Relaxed structures from a DFT study of a 5-layer stack of MoSe2 in AbA BcB CaC AbA CaC stacking; sites lettered from the bottom, anions in capitals

They can include metastable forms, forms that only their symmetry keeps from distorting, and reference structures, such as a clean host or a free molecule. Many lattices were held, and may come from another functional.

A free-standing sheet (5 Mo and 10 Se atoms), relaxed in r2SCAN+rVV10:
15
Lattice="2.8598 -1.6511 0 2.8598 1.6511 0 0 0 44" pbc="T T F"
Se 0 0 7.2
Mo 1.907 0 8.86
Se 0 0 10.522
Se 1.907 0 13.773
Mo 3.813 0 15.433
Se 1.907 0 17.095
Se 3.813 0 20.339
Mo 0 0 21.999
Se 3.813 0 23.661
Se 0 0 26.905
Mo 1.907 0 28.566
Se 0 0 30.228
Se 3.813 0 33.478
Mo 0 0 35.14
Se 3.813 0 36.801

A free-standing sheet (5 Mo and 10 Se atoms), relaxed in rev-vdW-DF2:
15
Lattice="2.8525 -1.6469 0 2.8525 1.6469 0 0 0 44" pbc="T T F"
Se 0 0 7.294
Mo 1.902 0 8.972
Se 0 0 10.653
Se 1.902 0 13.806
Mo 3.803 0 15.485
Se 1.902 0 17.166
Se 3.803 0 20.32
Mo 0 0 21.999
Se 3.803 0 23.681
Se 0 0 26.834
Mo 1.902 0 28.514
Se 0 0 30.194
Se 3.803 0 33.347
Mo 0 0 35.028
Se 3.803 0 36.706

A free-standing sheet (5 Mo and 10 Se atoms), relaxed in optB86b-vdW:
15
Lattice="2.8502 -1.6456 0 2.8502 1.6456 0 0 0 44" pbc="T T F"
Se 0 0 7.264
Mo 1.9 0 8.942
Se 0 0 10.624
Se 1.9 0 13.791
Mo 3.8 0 15.47
Se 1.9 0 17.152
Se 3.8 0 20.32
Mo 0 0 21.999
Se 3.8 0 23.681
Se 0 0 26.849
Mo 1.9 0 28.529
Se 0 0 30.209
Se 3.8 0 33.376
Mo 0 0 35.057
Se 3.8 0 36.736

A free-standing sheet (5 Mo and 10 Se atoms), relaxed in LDA:
15
Lattice="2.8095 -1.6221 0 2.8095 1.6221 0 0 0 44" pbc="T T F"
Se 0 0 7.597
Mo 1.873 0 9.258
Se 0 0 10.923
Se 1.873 0 13.962
Mo 3.746 0 15.624
Se 1.873 0 17.29
Se 3.746 0 20.336
Mo 0 0 21.999
Se 3.746 0 23.665
Se 0 0 26.711
Mo 1.873 0 28.375
Se 0 0 30.039
Se 3.746 0 33.077
Mo 0 0 34.743
Se 3.746 0 36.403
